Calculated properties

one N atom replacing one O atom in a-InGaZnO4 at a reduced density of 4.75 g/cm³, EF at CBM, vs. ½N2 and ½O2, original O-site coordination: 1 Ga (1.83 Å) + 2 In (2.10, 2.21 Å) / HSE06 (remark: a learned potential made the glass; not checked against measurements, and a related check on crystals missed; one site in one model) / E_f (q = +1) 6.30 eV / E_f (q = -1) 4.05 eV
reaction 17/4 IrSi(s) + Ir(Me-amd)(CO)2(g) → 7/4 Ir3Si(s) + 1/2 Si3N4(s) + SiO2(s) + 15/4 C(s) + 9/4 CH4(g), Me-amd: N,N'-dimethylacetamidinate / RPBE//rev-vdW-DF2 (remark: this method missed its lab check, putting depositions too far uphill) / ΔE_elec of reaction -6.35 eV / reaction Gibbs energy at 200 °C with all gaseous species at partial pressures of 1 bar -6.26 eV / reaction Gibbs energy at 300 °C with all gaseous species at partial pressures of 1 bar -6.21 eV / reaction Gibbs energy at 400 °C with all gaseous species at partial pressures of 1 bar -6.15 eV
La on the Hf sublattice paired with a missing O atom at the 180° ferroelectric domain wall on (010) in polar orthorhombic (Pca2₁) Hf0.5Zr0.5O2, with the tetragonal pattern reversed and the polar layers in register, which is locally Pbca, cations ordered in planes that alternate along c, charge +1, defect at (0, 0, 0) and (-0.25, -0.25, -0.25) of the non-polar parent's cell, 3-fold O site, one defect per 53 Å² of wall / r2SCAN+rVV10 (remark: not checked against measurements; uncorrected for its images' field, which can attract the wall) / binding energy between defect and domain wall, Eb > 0 for attraction -0.020 eV / absolute domain-to-domain energy difference of the defect 1.326 eV
In-Ga-Zn oxide (amorphous, 1:1:4 metal atomic ratio), O atom (bonded to 1 Ga and 2 Zn; 3.23 Å from the defect) at an O vacancy holding one H (charge -1; as H on metal; the missing O was bonded to 1 In and 3 Zn; nearest metals Zn at 1.6 Å, Zn at 1.8 Å, In at 2.0 Å, Zn at 2.1 Å and Zn at 3.5 Å) / LAK on r2SCAN geometries (remark: such values missed their lab check; a learned potential made the glass; it may ionize in a larger cell; metals trap two of the electrons, and in HSE06 such forms are almost never as stable as charge +1) / ¹⁷O quadrupolar coupling constant C_Q 4.73 MHz
amorphous SiO2 with 4.1 OH/nm², band of the bend of OH bonded to Si (mixed with the Si-O stretch of OH bonded to Si; motion of the slab's own bonds; one mode per cell) at the reacting site after the step O-H* + Si2Cl6 → O-Si(SiCl3)Cl2* + HCl (SiCl3 = trichlorosilyl), slab model with a cell area of 1.5 nm² / PBEsol (remark: not checked against measurements; one small patch, and a learned potential made the glass; the product may have lower forms) / infrared band strength per cell for out-of-plane polarisation 44 km/mol
the gas-phase dissociative electron attachment e⁻ + Ti(OEt)2 → Ti(OEt) + OEt⁻ / r2SCAN-D4//ωB97X-D3(BJ) (remark: not checked against measurements; a ground state's spin is unsure) / 0 K thermochemical threshold energy 3.31 eV
a-In2O3, In atom (bonded to 4 O and 1 H; to 4 O without the defect; 2.20 Å from the defect) at an O vacancy holding one H (charge +1; as H on metal; the missing O was bonded to 3 In; nearest metals In at 2.2 Å, In at 2.2 Å, In at 2.3 Å, In at 3.8 Å and In at 3.8 Å) / HSE06 on r2SCAN geometries (remark: such values missed their lab check, which had only other elements; a learned potential made the glass) / ¹¹⁵In C_Q -258 MHz
monoclinic ZrO2 (P21/c), F on O's site next to a vacancy of O, charge 0, spin 1/2, on the O site with 4 Zr at a mean 2.21 Å and the O site with 3 Zr at a mean 2.09 Å, about C1 symmetry, nucleus: F with 3 Zr at 2.14 to 2.27 Å, part of the defect, 2.23 Å from the atom with the most spin / HSE06 (remark: in a test radical the isotropic part was over 25% off the all-electron value) / principal value of A(¹⁹F) with the smallest magnitude -4.26 MHz / principal fluorine-19 hyperfine coupling of intermediate magnitude -5.02 MHz / principal value of A(¹⁹F) with the largest magnitude 55.0 MHz / core-polarization contribution to the isotropic ¹⁹F hyperfine constant -10.9 MHz
gas-phase dissociative electron attachment e⁻ + GaCl3(NCMe) → GaCl2(NCMe) + Cl⁻, NCMe: acetonitrile / ωB97M-V//ωB97X-D3(BJ) (remark: not checked against measurements) / 0 K thermochemical threshold energy 0.84 eV
solid nickel (Fm-3m), etch reaction Ni(s) + 2 Hhfac(g) → Ni(hfac)2(g) + H2(g) / r2SCAN+rVV10 (remark: a structure isn't fully relaxed; another spin state is close in energy) / net reaction energy per atom removed 0.16 eV
gaseous SnH2(OMe)2⁺, doublet, cation of: dihydridodimethoxotin / ωB97X-D3(BJ) / centre-to-ligand Sn–H distance 1.676 Å / min. Sn-O distance (centre to ligand) 1.908 Å / maximum centre-to-ligand Sn–O distance 2.197 Å / θ(H–Sn–H) 129 ° / narrowest H–Sn–O angle 96 ° / maximum bond angle θ(H-Sn-O) 115 °
wurtzite AlN co-doped with Be (8.33% of cation sites) and Sn (8.33% of cation sites), fully relaxed Al40Be4Sn4N48 supercell, one special quasi-random structure / LDA / c-axis longitudinal speed of sound under open-circuit conditions 9.96 km s⁻¹
a-Al2O3/a-InGaZn4O7 interface with a nearby oxygen vacancy, 5.2 Å into the amorphous Al2O3 from interface 1, total charge +2, reaction: H in the O vacancy + H on a nearby anion → the vacancy + H2 / HSE06 (remark: one path at one site in one model; an end point may not be fully relaxed; may include a change elsewhere in the stack; more than one step, with one saddle converged; the reactants have a lower arrangement; not checked against measurements) / Ea (forward) 0.04 eV
Sb(SiH3)(g) + e⁻ → Sb(g) + SiH3⁻(g) / B2GP-PLYP-D3(BJ)//ωB97X-D3(BJ) (remark: not checked against measurements) / 0 K thermochemical threshold energy 0.94 eV
aqueous conversion of [TiOF4]²⁻ (distorted square pyramidal, singlet) to [TiF4(OH)2]²⁻ (octahedral, singlet), balancing H2O in the liquid state / ωB97M-V/SMD//B3LYP-D4 with no outer waters (remark: not checked against measurements) / standard Gibbs free energy change at 25 °C 13.2 kJ/mol
loss of O⁻ from WO(OH)2 on gas-phase electron attachment to leave neutral W(OH)2 / CCSD(T)//ωB97X-D3(BJ) (remark: not checked against measurements; a ground state's spin is unsure) / 0 K thermochemical threshold energy 6.23 eV
neutral Ca atom interacting with a neutral Te atom in vacuum, most stable electronic state found, plus sign indicates excess positive charge on the Te side / scalar-relativistic r2SCAN / μ(R = 0.6 Å) -2.95 D / μ(R = 0.7 Å) -1.10 D / μ(R = 0.8 Å) -1.88 D / μ(R = 0.9 Å) -3.87 D / μ(R = 1 Å) -4.24 D / μ(R = 1.1 Å) -4.11 D
reaction of Ni(tmeda)Cl2* with Al(C2H5)2* to form Ni(tmeda)Cl* and Al(C2H5)2Cl* on Al/Ni-terminated NiAl(110), tmeda: tetramethylethylenediamine / r2SCAN+rVV10//rev-vdW-DF2 (remark: the same calculation in rev-vdW-DF2 missed its lab check; further bonds break past the saddle) / activation energy relative to the separately adsorbed reactants 0.28 eV
Ti adatom on a free-standing h-BN monolayer with a 21.8° 5-7 grain boundary with N-N bonds, in the ground-state configuration / r2SCAN+rVV10 / signed height from the midplane of the layer, positive above 1.59 Å / Ti Bader charge 1.33 e / Hirshfeld magnetic moment of Ti 1.64 μB / M_tot 2 μB / nearest-neighbor Ti–N distance 1.91 Å / nearest-neighbor Ti–B distance 2.37 Å
F2 on clean Rh(111), coverage 1.01 per nm², reacted: split into 2 × F (on Rh), 1 F-F bond opened / rev-vdW-DF2 (remark: the same calculation in r2SCAN+rVV10 missed its lab check) / adsorption energy of the reacted state relative to the gas-phase molecule (negative if exothermic) -5.19 eV
Ti2N (titanium nitride) (P42/mnm, tetragonal), Ru substituting for Ti (Ru_Ti), element-rich limits at μi = μi(pure element) or where a vacancy formation energy reaches zero, other compounds neglected / r2SCAN (remark: not checked against measurements) / dissolution energy of Ru from bulk Ru (Ti-rich) 1.98 eV / dissolution energy of Ru from bulk Ru (N-rich) -0.23 eV
atomic Cl adsorbed on bare cubic TaN(100), distorted, coverage 0.65 per nm² / r2SCAN+rVV10 (remark: the thin slab distorts; the surface is metastable, as it has a lower form) / net Bader charge of the adsorbate -0.68 e / work function change upon adsorption 0.43 eV / absolute net spin population of the adsorbate from Hirshfeld analysis 0.00 μB
gas-phase reaction PH3 + NH3 → PH2(NH2) + H2 / CCSD(T)//PBE0-D3(BJ) (remark: not checked against measurements; the barrier from the reactants' complex may be much higher) / enthalpy of activation at 298 K (one step, relative to separated reactants) 268.9 kJ/mol
loss of one H atom from adsorbed CH2CCHCH to the Ir(111) surface, leaving CH2CCHC* and H* / r2SCAN+rVV10//rev-vdW-DF2 (remark: the same calculation in rev-vdW-DF2 missed its lab check) / reaction barrier measured from the adsorbed reactant 0.45 eV